Sc-site S at the Σ11 (113) symmetric grain boundary ([1$\bar{1}$0] tilt axis) of L12-type Al$_3$Sc, solute replacing Sc at 1.8 Å from the GB plane, coverage of 1 atom per 1.11 nm² by r2SCAN meta-GGA (remark: not checked against measurements; the solute relaxes over 1 Å off that site) → E$_{seg}$ vs. substitutional solute in bulk Al$_3$Sc (E$_{seg}$ < 0: segregation favored) -0.48 eV